{"formula": "amorphous InGaZnO4", "case": "O atom (bonded to 1 In, 1 Ga and 2 Zn; 3.00 Å from the defect) at an O vacancy (charge 0; the missing O was bonded to 1 In, 2 Ga and 1 Zn; nearest metals In at 1.6 Å, Zn at 2.0 Å, Ga at 2.3 Å, Ga at 2.5 Å and Ga at 2.8 Å)", "xc": "HSE06 on r2SCAN geometries", "remark": "such values missed their lab check; a learned potential made the glass", "nuclear quadrupole coupling constant C_Q of ¹⁷O [MHz]": 2.73}